Computed values

formula; symmetry; system; method; remark; result
tetragonal ordered Ta0.75Nb0.25Ru; No. 139; 12 GPa; DFT (PBE); -; average volume per atom 15 Å3/atom
K2NiF4-type Sr2VO4; -; -; DFT (r2SCAN); -; "density of states N(E) averaged over approximately E_F ± 0.2 eV 0.297 states/eV per atom; spin polarization ratio near the Fermi energy 97.78 %; maximum local spin moment 1.004 μ_B"
Sr2TiSnO6; I4/m; -; DFT (PBE); -; ΔH_f -2.7 eV/atom
trigonal Sn3SSe2; No. 164; lattice parameters set to Pb3SSe2 values; DFT-LDA; without LO-TO splitting; top zone-centre optical mode 190 cm⁻¹